## BaSm2CoO5 (space group Imm2)
HSE06 results
density: 7.35 g/cm³
energy above competing phases: -8 meV/atom

## ordered Mg0.25Zn0.75O (space group R3m)
r2SCAN results
density: 4.99 g/cm³
energy above competing phases: 40 meV/atom
cohesive energy: 4.10 eV/atom

## BiY3Te3 (space group P21/m)
r2SCAN+rVV10 results
density: 5.98 g/cm³
energy above competing phases: 47 meV/atom
cohesive energy: 4.78 eV/atom
states at Fermi level: 0.038 per eV per atom

## Bi2SrO6 (space group P-31m)
r2SCAN results
density: 6.92 g/cm³
energy above competing phases: 21 meV/atom
cohesive energy: 4.09 eV/atom

## NiZnP4O12 (space group C2/c)
r2SCAN+U results
density: 3.48 g/cm³
energy above competing phases: 2 meV/atom

## GeS2 (space group R-3m)
r2SCAN+rVV10 results
density: 3.82 g/cm³
energy above competing phases: 114 meV/atom
cohesive energy: 3.69 eV/atom
experiment: GeS2 (orthorhombic, Fdd2): density = 3.01 g/cm³; GeS2 (phase not stated): cohesive energy = 3.63 eV per atom (heats of formation)

## ZrRh2Si (space group Pnma)
r2SCAN results
density: 8.79 g/cm³
energy above competing phases: 15 meV/atom
cohesive energy: 6.35 eV/atom
states at Fermi level: 0.47 per eV per atom

## IrCrO4 (space group Cmmm)
r2SCAN results
density: 8.42 g/cm³
energy above competing phases: 2 meV/atom
cohesive energy: 5.24 eV/atom
states at Fermi level: 0.28 per eV per atom

## AlReGe (space group I4mm)
r2SCAN+rVV10 results
density: 11.20 g/cm³
energy above competing phases: -42 meV/atom
cohesive energy: 5.54 eV/atom

## AlSc2N (space group C2/c)
r2SCAN results
density: 3.37 g/cm³
energy above competing phases: 116 meV/atom
cohesive energy: 5.35 eV/atom
states at Fermi level: 0.33 per eV per atom

## V8N (space group P42/mnm)
r2SCAN results
density: 6.29 g/cm³
energy above competing phases: -13 meV/atom
cohesive energy: 5.05 eV/atom
states at Fermi level: 0.96 per eV per atom

## YOsSi (space group Pnma)
r2SCAN results
density: 9.51 g/cm³
energy above competing phases: 30 meV/atom
cohesive energy: 6.37 eV/atom
states at Fermi level: 0.83 per eV per atom

## orthorhombic NiMnSi
r2SCAN results
density: 6.56 g/cm³
energy above competing phases: -70 meV/atom
cohesive energy: 4.71 eV/atom
states at Fermi level: 0.24 per eV per atom

## Co6Fe5Si (space group Immm)
r2SCAN results
density: 8.09 g/cm³
energy above competing phases: 13 meV/atom
cohesive energy: 4.97 eV/atom
states at Fermi level: 0.29 per eV per atom

## Mn4BaCl12 (space group Im-3)
r2SCAN+U+rVV10 results
density: 3.18 g/cm³
energy above competing phases: 36 meV/atom
states at Fermi level: 0.24 per eV per atom

## ordered Hf0.25Zr0.75N (space group P-6m2)
r2SCAN results
density: 8.83 g/cm³
energy above competing phases: 31 meV/atom
cohesive energy: 7.25 eV/atom
states at Fermi level: 0.12 per eV per atom

## Al2ZnGeN4 (space group Pmn21)
r2SCAN+D4 results
density: 4.77 g/cm³
energy above competing phases: -3 meV/atom

## Sn2Cu4Sr (space group I4/mcm)
r2SCAN results
density: 7.43 g/cm³
energy above competing phases: 34 meV/atom
cohesive energy: 3.65 eV/atom
states at Fermi level: 0.29 per eV per atom

## Mn2PrO5 (space group Pbam)
r2SCAN+U results
density: 5.81 g/cm³
energy above competing phases: -71 meV/atom
experiment: density = 5.9 g/cm³ (X-ray)

## Nb4H3Se2S6 (space group P63/mmc)
r2SCAN+rVV10 results
density: 4.85 g/cm³
energy above competing phases: 5 meV/atom
cohesive energy: 4.86 eV/atom
states at Fermi level: 0.17 per eV per atom

## VCr8 (space group I4/mmm)
r2SCAN results
density: 6.66 g/cm³
energy above competing phases: 6 meV/atom
cohesive energy: 3.61 eV/atom
states at Fermi level: 0.33 per eV per atom

## Heusler AlZrNi2
r2SCAN results
density: 6.95 g/cm³
energy above competing phases: 31 meV/atom
cohesive energy: 5.25 eV/atom
states at Fermi level: 0.78 per eV per atom

## Mo2SbAs3O12 (space group Pm)
r2SCAN results
density: 4.81 g/cm³
energy above competing phases: 27 meV/atom
cohesive energy: 4.77 eV/atom

## Ca2Cu3Si5 (space group P-4m2)
r2SCAN results
density: 4.16 g/cm³
energy above competing phases: 66 meV/atom
cohesive energy: 4.26 eV/atom
states at Fermi level: 0.25 per eV per atom

## Bi2Ag2Sr (space group P4/nmm)
r2SCAN results
density: 8.43 g/cm³
cohesive energy: 2.80 eV/atom
states at Fermi level: 0.27 per eV per atom

## BiIn2Ca (space group P4/nmm)
r2SCAN+rVV10 results
density: 6.66 g/cm³
energy above competing phases: 92 meV/atom
cohesive energy: 2.92 eV/atom
states at Fermi level: 0.38 per eV per atom

## sodium hexatitanate (Na2Ti6O13) (space group C2/m)
r2SCAN+rVV10 results
density: 3.54 g/cm³
energy above competing phases: 9 meV/atom
cohesive energy: 6.47 eV/atom

## CrP2O7 (space group P21)
r2SCAN results
density: 3.04 g/cm³
energy above competing phases: 10 meV/atom
cohesive energy: 5.25 eV/atom

## Ga5Rh (space group I4/mcm)
r2SCAN results
density: 7.49 g/cm³
energy above competing phases: 1 meV/atom
cohesive energy: 3.59 eV/atom
states at Fermi level: 0.37 per eV per atom

## KNaTiO3 (space group C2/c)
r2SCAN results
density: 3.07 g/cm³
energy above competing phases: -18 meV/atom
cohesive energy: 5.20 eV/atom

## InNb5 (space group Cmmm)
r2SCAN results
density: 8.67 g/cm³
energy above competing phases: 8 meV/atom
cohesive energy: 5.81 eV/atom
states at Fermi level: 0.78 per eV per atom

## Sr2Ba2As2O (space group I4/mmm)
r2SCAN+rVV10 results
density: 4.98 g/cm³
energy above competing phases: -62 meV/atom
cohesive energy: 4.38 eV/atom